Relaxed structures from a DFT study of interstitial H near the interface of SiO2 on relaxed Si0.75Ge0.25(001)

They can include metastable forms and reference structures, such as a clean host or a free molecule. Learned potentials proposed many of the starting structures, and made any amorphous part.

A periodic cell (Ge24H5O72Si112, net moment 1 μB), relaxed in r2SCAN:
213
Lattice="10.9898 0 0 0 10.9898 0 0.0872 0.6446 30.3031" pbc="T T T"
H 2.718 8.348 0.026
O 10.632 5.244 0.128
O 10.901 0.371 0.309
O 5.277 9.133 0.432
O 3.499 10.962 0.384
Ge 6.598 1.215 0.543
Ge 1.714 7.322 0.536
Si 4.681 4.71 0.712
Si 6.558 6.273 0.72
Si 0.942 1.535 0.833
Si 9.852 10.195 0.795
Si 9.495 4.371 0.892
Si 5.762 8.24 1.726
Si 2.729 0.41 1.802
Si 5.59 2.916 1.943
Si 2.866 5.71 1.889
Si 0.106 8.504 1.926
Si 8.194 0.219 2.055
Si 10.816 2.975 2.189
Si 8.199 5.675 2.256
Si 4.203 7.113 3.236
Si 1.534 9.834 3.237
Si 4.141 1.621 3.267
Si 1.438 4.346 3.265
Si 9.681 7.16 3.32
Si 6.933 9.678 3.275
Si 9.521 1.561 3.487
Si 6.926 4.169 3.471
Ge 5.498 0.129 4.604
Si 2.856 8.47 4.644
Ge 0.064 0.152 4.669
Si 2.797 2.983 4.659
Ge 0.05 5.712 4.667
Ge 5.501 5.661 4.684
Si 8.334 8.466 4.723
Si 8.274 2.922 4.89
Ge 6.865 1.501 6.135
Ge 1.438 1.597 6.07
Si 4.126 4.31 6.101
Si 9.684 4.338 6.124
Ge 1.456 7.109 6.065
Ge 6.944 7.06 6.079
Si 4.159 9.802 6.079
Si 9.678 9.802 6.116
Si 5.54 8.457 7.44
Si 2.814 0.19 7.451
Si 8.31 0.167 7.484
Si 5.498 2.939 7.471
Si 0.059 2.969 7.466
Si 2.792 5.694 7.462
Si 8.312 5.686 7.482
Si 0.051 8.448 7.478
Si 4.144 1.579 8.833
Si 9.661 1.598 8.799
Si 1.443 4.311 8.824
Si 6.933 4.287 8.802
Si 4.163 7.089 8.79
Si 9.653 7.082 8.83
Si 1.448 9.809 8.816
Si 6.928 9.791 8.815
Si 2.821 2.972 10.198
Si 8.318 2.953 10.181
Ge 5.526 5.679 10.156
Ge 11.011 5.657 10.193
Si 2.825 8.449 10.182
Si 8.285 8.456 10.183
Ge 0.053 11.204 10.176
Ge 5.547 11.183 10.2
Si 9.634 9.833 11.53
Ge 1.45 1.621 11.613
Ge 6.959 1.609 11.621
Si 4.18 4.316 11.587
Si 9.644 4.283 11.608
Ge 1.446 7.049 11.576
Ge 6.914 7.07 11.585
Si 4.174 9.798 11.584
Si 10.986 8.457 12.841
Si 8.283 5.664 12.948
Si 2.856 11.199 12.942
Si 0.042 2.978 13.016
Si 5.588 3.038 12.986
Si 2.8 5.629 12.976
Si 5.509 8.429 12.974
Si 8.343 11.182 12.976
Si 1.383 9.801 14.14
Si 9.654 7.066 14.213
Si 4.244 1.628 14.28
Si 4.094 7.054 14.316
Si 6.975 9.755 14.274
Si 9.67 1.608 14.364
Si 1.455 4.285 14.413
Si 6.934 4.41 14.429
Ge 0.139 5.884 15.649
Si 2.652 8.434 15.558
Si 8.338 8.391 15.64
Ge 5.649 11.18 15.604
Si 8.341 3.005 15.737
Ge 0.084 11.142 15.652
Si 2.826 2.844 15.758
Ge 5.466 5.809 15.805
Ge 3.761 10.159 16.69
Si 2.023 0.825 16.849
Si 10.115 9.338 16.855
Si 7.059 1.522 16.979
Si 0.894 7.742 16.969
Si 4.2 4.241 17.108
Si 6.913 7.22 17.13
H 0.134 3.915 17.166
Ge 9.689 3.689 17.646
O 8.217 0.758 17.88
O 7.59 6.07 18.058
H 3.983 9.766 18.139
O 3.263 5.046 18.24
O 6.323 8.339 18.192
Si 5.485 2.632 18.279
O 9.723 9.704 18.423
O 1.864 0.656 18.513
H 9.841 2.464 18.542
O 1.132 7.599 18.615
O 4.345 1.552 18.763
Si 8.74 5.425 18.988
Si 8.783 10.842 19.086
Si 2.88 1.514 19.444
O 2.16 2.942 19.404
O 0.846 5.128 19.354
O 9.758 6.624 19.416
Si 2.323 4.515 19.452
O 6.217 3.165 19.628
Si 0.364 6.638 19.669
Si 6.425 8.982 19.675
O 7.468 10.202 19.771
O 9.657 0.66 20.206
O 4.967 9.519 20.171
O 8.048 4.864 20.354
Si 6.617 4.229 20.763
O 5.466 5.358 20.836
O 6.923 7.887 20.774
O 2.913 4.869 20.906
O 3.725 7.34 20.905
O 3.109 1.063 20.966
O 0.726 6.964 21.204
Si 4.06 5.852 21.436
Si 4.146 8.821 21.393
Si 10.222 11.27 21.684
O 2.837 9.639 21.843
O 9.912 9.697 21.861
O 0.819 11.445 21.942
Si 2.403 11.181 22.121
O 6.734 3.437 22.157
Si 6.685 7.97 22.38
O 5.219 8.645 22.619
O 9.423 1.111 22.811
Si 0.421 6.655 22.758
O 4.027 5.819 23.045
O 6.798 6.481 22.966
O 10.914 5.156 23.123
O 7.788 8.866 23.128
O 10.11 7.494 23.178
Si 9.394 8.915 23.165
O 2.944 0.58 23.592
O 1.742 6.989 23.64
O 4.968 2.208 23.741
Si 6.327 3.061 23.671
Si 9.045 1.825 24.21
O 7.471 2.115 24.276
O 9.877 3.18 24.323
Si 3.081 6.317 24.264
Si 10.019 4.764 24.424
Si 7.015 5.838 24.435
O 6.196 4.441 24.517
O 9.813 9.594 24.533
Si 3.905 1.375 24.627
O 8.581 5.492 24.558
O 2.751 5.031 25.165
O 3.875 7.397 25.167
O 2.999 2.438 25.432
O 9.385 0.944 25.514
O 6.469 6.915 25.526
O 4.63 11.412 25.731
O 10.816 5.146 25.772
Si 10.04 10.501 25.807
O 0.648 10.63 26.013
Si 3.132 3.853 26.185
Si 5.106 7.507 26.221
O 5.209 9.05 26.705
O 4.583 4.044 26.869
Si 4.474 10.459 27.048
O 9.377 9.824 27.123
O 2.891 10.247 27.309
O 2.134 3.875 27.427
Si 10.554 5.117 27.358
Si 1.41 10.842 27.423
O 4.833 6.587 27.524
O 9.059 5.646 27.702
O 1.325 1.412 27.779
O 10.688 3.602 27.964
Si 5.118 5.062 28.004
O 0.646 6.142 28.017
O 6.689 4.707 28.123
Si 1.152 2.93 28.261
O 5.052 11.096 28.441
O 0.6 9.999 28.541
Si 10.029 9.522 28.57
Si 7.933 5.435 28.838
O 10.065 7.972 28.977
Si 0.299 6.967 29.373
O 4.419 4.897 29.457
O 7.363 6.819 29.508
H 7.402 2.392 29.617
O 9.217 10.32 29.713
O 1.538 3.008 29.82
O 8.55 4.489 30.019
Si 5.058 11.231 30.081

A periodic cell (Ge24H5O72Si112, charge -1), relaxed in r2SCAN:
213
Lattice="10.9898 0 0 0 10.9898 0 0.0872 0.6446 30.3031" pbc="T T T"
H 2.716 8.354 0.006
O 10.622 5.262 0.103
O 10.908 0.384 0.29
O 5.282 9.141 0.415
O 3.502 10.97 0.37
Ge 6.599 1.225 0.533
Ge 1.713 7.33 0.522
Si 4.687 4.723 0.701
Si 6.565 6.284 0.71
Si 0.949 1.547 0.822
Si 9.857 10.207 0.776
Si 9.498 4.382 0.879
Si 5.766 8.251 1.715
Si 2.733 0.418 1.792
Si 5.592 2.927 1.933
Si 2.869 5.721 1.877
Si 0.107 8.515 1.912
Si 8.2 0.227 2.041
Si 10.822 2.987 2.176
Si 8.204 5.683 2.246
Si 4.207 7.124 3.226
Si 1.536 9.844 3.228
Si 4.144 1.63 3.258
Si 1.444 4.356 3.257
Si 9.685 7.17 3.311
Si 6.937 9.688 3.265
Si 9.525 1.573 3.475
Si 6.929 4.179 3.463
Ge 5.502 0.139 4.597
Si 2.859 8.48 4.637
Ge 0.068 0.163 4.662
Si 2.8 2.991 4.653
Ge 0.054 5.722 4.66
Ge 5.504 5.672 4.678
Si 8.337 8.475 4.716
Si 8.278 2.932 4.882
Ge 6.869 1.511 6.129
Ge 1.441 1.607 6.067
Si 4.13 4.32 6.096
Si 9.688 4.348 6.119
Ge 1.46 7.119 6.061
Ge 6.948 7.069 6.075
Si 4.162 9.812 6.073
Si 9.681 9.81 6.11
Si 2.817 0.198 7.45
Si 5.543 8.466 7.437
Si 8.314 0.177 7.48
Si 5.503 2.949 7.468
Si 0.062 2.98 7.464
Si 2.796 5.702 7.46
Si 8.316 5.695 7.48
Si 0.054 8.457 7.475
Si 4.148 1.59 8.832
Si 9.664 1.607 8.797
Si 1.446 4.321 8.825
Si 6.938 4.296 8.802
Si 4.168 7.096 8.79
Si 9.659 7.09 8.831
Si 1.451 9.817 8.817
Si 6.933 9.8 8.812
Ge 0.054 0.222 10.179
Si 2.825 2.981 10.199
Si 8.326 2.965 10.182
Ge 5.529 5.684 10.161
Ge 11.016 5.666 10.201
Si 2.824 8.451 10.183
Si 8.29 8.466 10.182
Ge 5.554 11.193 10.198
Si 9.641 9.836 11.537
Ge 1.446 1.636 11.615
Ge 6.967 1.62 11.621
Si 4.176 4.329 11.597
Si 9.649 4.29 11.62
Ge 1.452 7.055 11.59
Ge 6.928 7.072 11.585
Si 4.177 9.803 11.576
Si 10.973 8.445 12.857
Si 2.854 11.205 12.93
Si 0.063 3.003 13.034
Si 5.593 3.049 12.986
Si 2.785 5.617 13
Si 8.31 5.69 12.963
Si 5.516 8.433 12.963
Si 8.354 11.197 12.979
Si 1.389 9.8 14.128
Si 4.239 1.635 14.266
Si 9.716 7.027 14.268
Si 4.097 7.061 14.303
Si 6.98 9.761 14.26
Si 9.685 1.626 14.372
Si 6.948 4.422 14.425
Si 1.399 4.351 14.475
Si 2.636 8.414 15.547
Si 8.353 8.397 15.61
Ge 0.091 11.135 15.647
Ge 5.628 11.17 15.582
Si 2.813 2.857 15.732
Si 8.338 3.012 15.743
Ge 5.478 5.823 15.796
Ge 10.873 5.668 15.868
Ge 3.747 10.139 16.664
Si 2.035 0.828 16.834
Si 10.148 9.299 16.828
Si 7.071 1.477 16.934
Si 0.868 7.638 16.882
Si 4.221 4.224 17.077
Si 6.924 7.255 17.113
H 10.988 3.233 17.646
O 8.233 0.614 17.748
Ge 9.52 3.619 17.775
O 7.592 6.141 18.085
H 3.982 9.771 18.118
Si 5.528 2.626 18.248
O 3.311 5.015 18.245
O 6.316 8.383 18.168
O 9.766 9.65 18.41
O 1.894 0.67 18.505
O 1.147 7.59 18.553
O 4.378 1.571 18.77
H 8.982 2.58 18.786
Si 8.745 5.479 19
Si 8.816 10.805 19.022
O 0.864 5.13 19.324
Si 2.91 1.522 19.434
O 2.177 2.942 19.441
Si 2.337 4.516 19.44
O 9.78 6.658 19.439
O 6.238 3.22 19.587
Si 0.394 6.649 19.623
Si 6.436 9.012 19.651
O 7.501 10.213 19.761
O 9.696 0.64 20.136
O 4.985 9.558 20.171
O 8.041 4.948 20.384
Si 6.622 4.268 20.736
O 5.46 5.383 20.828
O 6.923 7.91 20.753
O 2.904 4.902 20.902
O 3.739 7.371 20.893
O 3.142 1.06 20.958
O 0.772 6.967 21.169
Si 4.057 5.878 21.419
Si 4.163 8.848 21.381
Si 10.239 11.281 21.623
O 9.933 9.712 21.837
O 0.832 0.473 21.915
O 2.849 9.649 21.851
O 6.719 3.452 22.124
Si 2.414 11.195 22.104
Si 6.697 7.992 22.356
O 5.235 8.668 22.612
O 9.43 1.136 22.741
Si 0.437 6.661 22.712
O 4.031 5.847 23.033
O 6.806 6.504 22.95
O 10.931 5.164 23.102
O 10.113 7.49 23.117
O 7.807 8.882 23.107
Si 9.414 8.918 23.129
O 2.939 0.601 23.584
Si 6.33 3.076 23.636
O 1.738 7.004 23.628
O 4.967 2.229 23.73
Si 9.049 1.832 24.145
O 7.474 2.118 24.225
Si 3.08 6.337 24.246
O 9.872 3.191 24.289
Si 10.027 4.776 24.394
Si 7.026 5.853 24.41
O 6.215 4.451 24.495
O 8.594 5.513 24.538
O 9.854 9.568 24.51
Si 3.905 1.393 24.611
O 2.754 5.048 25.149
O 3.871 7.412 25.16
O 9.388 0.937 25.442
O 3.003 2.454 25.426
O 6.471 6.922 25.51
O 4.635 11.43 25.717
O 10.819 5.142 25.753
Si 10.054 10.507 25.765
O 0.659 10.66 25.988
Si 3.138 3.872 26.169
Si 5.111 7.52 26.202
O 5.218 9.065 26.686
O 4.59 4.066 26.852
Si 4.482 10.473 27.029
O 9.389 9.851 27.093
Si 10.558 5.123 27.337
O 2.898 10.257 27.287
O 2.144 3.894 27.417
Si 1.42 10.861 27.399
O 4.842 6.607 27.513
O 9.064 5.651 27.687
O 1.344 1.429 27.766
O 10.698 3.61 27.95
Si 5.123 5.08 27.991
O 0.648 6.153 27.995
O 6.693 4.72 28.111
Si 1.165 2.945 28.25
O 5.054 11.106 28.427
Si 10.037 9.543 28.541
O 0.608 10.016 28.515
Si 7.939 5.444 28.827
O 10.072 7.991 28.941
O 4.424 4.912 29.442
Si 0.3 6.982 29.351
O 7.374 6.829 29.496
H 7.398 2.399 29.601
O 9.227 10.337 29.687
O 1.548 3.021 29.809
O 8.554 4.495 30.006
Si 5.062 11.241 30.07

A periodic cell (Ge24H5O72Si112, charge -1), relaxed in r2SCAN:
213
Lattice="10.9898 0 0 0 10.9898 0 0.0872 0.6446 30.3031" pbc="T T T"
H 2.73 8.333 0.019
O 10.629 5.249 0.119
O 10.919 0.366 0.288
O 5.293 9.116 0.415
O 3.511 10.944 0.375
Ge 6.607 1.204 0.538
Ge 1.726 7.309 0.533
Si 4.695 4.701 0.699
Si 6.575 6.258 0.713
Si 0.96 1.527 0.826
Si 9.869 10.187 0.771
Si 9.51 4.359 0.892
Si 5.774 8.226 1.716
Si 2.739 0.393 1.795
Si 5.594 2.903 1.933
Si 2.877 5.694 1.881
Si 0.111 8.492 1.914
Si 8.208 0.201 2.038
Si 10.831 2.962 2.183
Si 8.208 5.658 2.253
Si 4.212 7.101 3.225
Si 1.539 9.821 3.229
Si 4.147 1.605 3.261
Si 1.448 4.333 3.262
Si 9.688 7.146 3.314
Si 6.942 9.664 3.264
Si 9.529 1.545 3.475
Si 6.928 4.153 3.463
Ge 5.505 0.112 4.599
Si 2.86 8.454 4.635
Ge 0.068 0.135 4.663
Si 2.801 2.965 4.655
Ge 5.504 5.646 4.676
Ge 0.054 5.695 4.665
Si 8.337 8.45 4.717
Si 8.276 2.902 4.876
Ge 6.871 1.486 6.129
Ge 1.438 1.58 6.067
Si 4.128 4.295 6.094
Si 9.681 4.314 6.116
Ge 6.945 7.043 6.073
Ge 1.46 7.096 6.061
Si 4.159 9.785 6.072
Si 9.68 9.785 6.111
Si 2.813 0.17 7.449
Si 5.537 8.436 7.435
Si 0.05 2.942 7.463
Si 5.498 2.922 7.462
Si 2.792 5.676 7.457
Si 8.31 5.665 7.474
Si 0.051 8.431 7.476
Si 8.313 11.14 7.481
Si 4.143 1.564 8.824
Si 9.663 1.567 8.813
Si 1.432 4.292 8.807
Si 6.929 4.268 8.799
Si 4.159 7.069 8.791
Si 9.651 7.058 8.823
Si 1.444 9.791 8.819
Si 6.927 9.773 8.802
Si 2.798 2.948 10.175
Si 8.313 2.933 10.178
Ge 11.007 5.633 10.19
Ge 5.52 5.656 10.16
Si 2.817 8.427 10.185
Si 8.284 8.438 10.168
Ge 0.05 11.166 10.206
Ge 5.547 11.164 10.188
Ge 1.443 1.616 11.625
Ge 6.963 1.576 11.613
Si 4.141 4.292 11.566
Si 9.649 4.253 11.606
Ge 1.437 7.025 11.583
Ge 6.914 7.064 11.573
Si 4.172 9.781 11.574
Si 9.616 9.786 11.557
Si 5.547 3.002 12.932
Si 8.281 5.646 12.921
Si 10.965 8.395 12.882
Si 2.854 11.177 12.937
Si 10.99 2.926 13.041
Si 2.791 5.61 12.987
Si 5.502 8.415 12.969
Si 8.375 11.194 12.991
Si 1.361 9.792 14.13
Si 6.981 9.751 14.243
Si 4.248 1.598 14.284
Si 6.833 4.438 14.316
Si 9.648 6.979 14.279
Si 4.079 7.058 14.326
Si 9.543 1.697 14.44
Si 1.431 4.261 14.409
Si 2.633 8.435 15.543
Si 8.335 8.395 15.625
Ge 5.675 11.154 15.624
Ge 11.033 11.171 15.588
Si 2.813 2.826 15.735
Ge 0.08 5.734 15.799
Ge 5.472 5.817 15.807
Si 8.012 3.302 15.972
Ge 3.736 10.158 16.685
Si 1.981 0.816 16.817
Si 10.13 9.349 16.82
Si 7.077 1.507 17.024
H 7.093 4.183 16.953
Si 0.882 7.713 16.955
Si 4.226 4.197 17.067
Si 6.905 7.286 17.145
Ge 9.811 4.187 17.233
H 10.831 3.119 17.647
O 8.363 0.89 17.877
H 3.928 9.755 18.137
O 3.307 5.01 18.216
O 7.647 6.312 18.198
O 6.276 8.441 18.164
Si 5.464 2.576 18.281
O 9.739 9.72 18.395
O 1.799 0.673 18.488
O 1.113 7.621 18.614
O 4.291 1.498 18.711
Si 8.784 5.475 18.97
Si 8.848 10.896 19.054
O 0.903 5.147 19.341
Si 2.845 1.496 19.414
O 2.164 2.942 19.438
Si 2.37 4.511 19.435
O 9.795 6.601 19.597
Si 6.446 9.068 19.646
O 6.041 3.124 19.704
Si 0.411 6.644 19.697
O 7.491 10.294 19.707
O 9.732 0.689 20.188
O 8.066 4.729 20.235
O 5 9.599 20.195
Si 6.621 4.204 20.727
O 6.969 7.984 20.755
O 3.091 1.033 20.935
O 2.99 4.886 20.875
O 5.551 5.411 20.853
O 3.798 7.373 20.877
O 0.85 6.969 21.221
Si 4.12 5.882 21.409
Si 4.19 8.853 21.391
Si 10.251 11.281 21.67
O 9.935 9.706 21.823
O 2.863 9.63 21.867
O 0.837 11.443 22.002
Si 2.426 11.176 22.122
O 6.788 3.459 22.151
Si 6.732 8.021 22.359
O 5.26 8.672 22.622
O 9.418 1.11 22.788
Si 0.476 6.669 22.756
O 6.863 6.529 22.943
O 4.053 5.858 23.023
O 10.972 5.167 23.122
O 10.14 7.495 23.131
O 7.833 8.903 23.135
Si 9.441 8.925 23.134
O 2.997 0.593 23.579
O 5.01 2.234 23.742
Si 6.366 3.094 23.657
O 1.766 7.014 23.681
Si 9.072 1.834 24.187
O 7.508 2.159 24.287
O 9.931 3.175 24.295
Si 3.122 6.334 24.256
Si 10.063 4.762 24.406
Si 7.064 5.867 24.402
O 6.223 4.483 24.49
O 8.624 5.488 24.532
O 9.908 9.595 24.495
Si 3.948 1.389 24.616
O 2.796 5.039 25.151
O 3.926 7.402 25.166
O 3.033 2.442 25.424
O 9.409 0.938 25.483
O 6.528 6.937 25.509
O 4.67 11.424 25.724
O 10.845 5.134 25.767
Si 10.09 10.507 25.773
O 0.693 10.666 25.996
Si 3.168 3.859 26.171
Si 5.164 7.515 26.208
O 5.261 9.058 26.695
O 4.62 4.048 26.854
Si 4.513 10.462 27.033
O 9.425 9.819 27.084
O 2.93 10.232 27.283
O 2.173 3.879 27.419
Si 10.584 5.098 27.351
Si 1.456 10.845 27.408
O 4.897 6.591 27.511
O 9.088 5.622 27.699
O 1.398 1.409 27.786
O 10.727 3.58 27.95
Si 5.155 5.061 27.992
O 0.673 6.122 28.016
O 6.72 4.685 28.12
Si 1.199 2.928 28.257
O 5.073 11.096 28.434
Si 10.067 9.52 28.537
O 0.637 9.996 28.515
Si 7.962 5.414 28.837
O 10.096 7.969 28.939
O 4.44 4.9 29.436
Si 0.317 6.959 29.364
O 7.392 6.799 29.502
H 7.401 2.378 29.604
O 9.249 10.317 29.676
O 1.567 3.01 29.82
O 8.574 4.464 30.015
Si 5.073 11.22 30.077

A periodic cell (Ge24H5O72Si112, charge -1), relaxed in r2SCAN:
213
Lattice="10.9898 0 0 0 10.9898 0 0.0872 0.6446 30.3031" pbc="T T T"
H 2.714 8.347 0.022
O 10.615 5.254 0.121
O 10.905 0.379 0.289
O 5.273 9.13 0.415
O 3.49 10.956 0.375
Ge 6.587 1.215 0.533
Ge 1.711 7.324 0.539
Si 4.678 4.714 0.7
Si 6.556 6.275 0.715
Si 0.944 1.541 0.827
Si 9.852 10.202 0.771
Si 9.487 4.371 0.887
Si 5.754 8.24 1.716
Si 2.722 0.405 1.796
Si 5.578 2.915 1.932
Si 2.862 5.706 1.882
Si 0.095 8.506 1.915
Si 8.19 0.215 2.037
Si 10.809 2.973 2.181
Si 8.19 5.67 2.253
Si 4.197 7.11 3.228
Si 1.523 9.832 3.23
Si 4.133 1.616 3.259
Si 1.431 4.342 3.259
Si 9.673 7.156 3.313
Si 6.927 9.676 3.263
Si 9.512 1.556 3.475
Si 6.913 4.164 3.463
Ge 5.491 0.124 4.596
Si 2.845 8.463 4.635
Ge 0.052 0.146 4.663
Si 2.785 2.975 4.653
Ge 0.04 5.705 4.662
Ge 5.49 5.656 4.678
Si 8.323 8.46 4.715
Si 8.26 2.913 4.879
Ge 6.854 1.494 6.13
Ge 1.426 1.589 6.064
Si 4.115 4.303 6.094
Si 9.67 4.325 6.115
Ge 1.447 7.102 6.06
Ge 6.933 7.052 6.073
Si 4.148 9.794 6.069
Si 9.667 9.793 6.11
Si 2.8 0.177 7.444
Si 5.527 8.447 7.434
Si 5.484 2.931 7.466
Si 0.039 2.952 7.46
Si 2.781 5.683 7.457
Si 8.299 5.674 7.474
Si 0.04 8.438 7.473
Si 8.297 11.145 7.479
Si 4.129 1.567 8.825
Si 9.648 1.575 8.802
Si 1.422 4.298 8.809
Si 6.919 4.278 8.798
Si 4.152 7.077 8.787
Si 9.64 7.068 8.822
Si 1.436 9.796 8.815
Si 6.915 9.781 8.809
Si 8.3 2.934 10.172
Si 2.79 2.953 10.179
Ge 10.997 5.642 10.186
Ge 5.517 5.671 10.159
Si 2.814 8.436 10.182
Si 8.271 8.44 10.175
Ge 0.034 11.173 10.189
Ge 5.532 11.17 10.195
Si 9.614 9.792 11.55
Ge 1.437 1.599 11.612
Ge 6.944 1.594 11.617
Si 4.149 4.296 11.558
Si 9.628 4.263 11.596
Ge 1.43 7.034 11.572
Ge 6.902 7.075 11.591
Si 4.163 9.784 11.585
Si 8.27 5.648 12.934
Si 10.965 8.406 12.873
Si 2.851 11.186 12.944
Si 5.525 3.001 12.954
Si 11.011 2.956 13.004
Si 2.791 5.612 12.958
Si 5.516 8.448 12.993
Si 8.309 11.147 12.977
Si 1.374 9.779 14.133
Si 4.27 1.558 14.299
Si 9.641 1.575 14.346
Si 9.646 6.997 14.262
Si 4.083 7.051 14.29
Si 6.917 9.812 14.339
Si 1.445 4.267 14.388
Si 6.866 4.393 14.352
Si 8.308 3.046 15.627
Si 2.678 8.444 15.551
Si 8.33 8.401 15.623
Ge 0.065 11.113 15.647
Si 2.807 2.807 15.694
Ge 0.112 5.763 15.745
Ge 5.793 0.373 15.779
Ge 5.46 5.806 15.772
Ge 3.825 10.18 16.634
Si 2.021 0.791 16.814
Si 10.146 9.274 16.846
Si 0.932 7.687 16.938
Si 4.19 4.198 17.019
Ge 9.809 4.21 17.098
Si 6.891 7.26 17.11
Si 7.49 1.935 17.471
H 10.794 3.128 17.567
O 8.425 0.58 17.717
O 3.28 5.051 18.148
O 7.548 6.134 18.075
H 3.921 9.738 18.092
O 6.318 8.388 18.18
Si 5.44 2.613 18.273
O 1.841 0.658 18.486
O 9.813 9.57 18.452
O 4.35 1.433 18.636
H 8.198 2.724 18.565
O 1.119 7.541 18.597
Si 8.732 5.392 18.882
Si 8.907 10.779 19.033
O 0.882 5.068 19.317
Si 2.918 1.477 19.38
O 2.276 2.938 19.372
Si 2.388 4.514 19.388
O 9.752 6.528 19.479
Si 0.368 6.566 19.648
Si 6.471 9.046 19.649
O 5.744 3.269 19.745
O 7.538 10.251 19.725
O 9.763 0.641 20.142
O 7.996 4.697 20.167
O 5.027 9.598 20.182
Si 6.538 4.261 20.713
O 3.001 4.917 20.822
O 6.983 7.965 20.762
O 3.161 1.054 20.915
O 5.56 5.536 20.902
O 3.738 7.416 20.866
O 0.768 6.889 21.184
Si 4.088 5.934 21.398
Si 4.191 8.877 21.375
Si 10.281 11.298 21.64
O 0.867 0.511 21.937
O 2.875 9.669 21.853
O 9.992 9.726 21.859
O 6.74 3.493 22.12
Si 2.449 11.217 22.093
Si 6.737 8.034 22.363
O 5.255 8.67 22.609
O 9.448 1.155 22.74
Si 0.407 6.63 22.729
O 3.995 5.888 23.011
O 6.892 6.56 22.979
O 10.914 5.133 23.134
O 10.059 7.455 23.064
Si 9.436 8.919 23.128
O 7.827 8.961 23.108
O 2.979 0.624 23.568
Si 6.338 3.114 23.626
O 4.986 2.253 23.733
O 1.694 7.004 23.655
Si 9.052 1.826 24.154
O 7.492 2.172 24.219
Si 3.06 6.351 24.243
O 9.917 3.152 24.373
Si 10.033 4.744 24.44
Si 7.042 5.871 24.426
O 6.19 4.492 24.476
O 9.928 9.495 24.525
Si 3.928 1.412 24.611
O 8.593 5.465 24.587
O 2.757 5.052 25.142
O 3.865 7.419 25.158
O 9.321 0.864 25.418
O 3.01 2.46 25.424
O 6.474 6.934 25.525
O 4.649 11.445 25.719
O 10.836 5.149 25.78
Si 10.053 10.474 25.763
O 0.646 10.701 25.996
Si 3.139 3.879 26.166
Si 5.104 7.526 26.202
O 5.213 9.07 26.683
O 4.592 4.072 26.848
Si 4.479 10.48 27.024
O 9.395 9.813 27.09
O 2.894 10.264 27.269
O 2.148 3.897 27.418
Si 10.567 5.123 27.362
Si 1.419 10.87 27.403
O 4.832 6.613 27.513
O 9.072 5.652 27.704
O 1.362 1.432 27.791
O 10.705 3.608 27.971
Si 5.121 5.086 27.987
O 0.657 6.149 28.022
O 6.692 4.728 28.106
Si 1.177 2.95 28.264
O 5.044 11.104 28.43
Si 10.042 9.531 28.542
O 0.611 10.01 28.51
Si 7.937 5.444 28.832
O 10.075 7.986 28.964
O 4.422 4.911 29.438
Si 0.3 6.976 29.375
O 7.37 6.826 29.504
H 7.385 2.391 29.602
O 9.228 10.337 29.678
O 1.556 3.027 29.825
O 8.544 4.488 30.01
Si 5.05 11.231 30.072
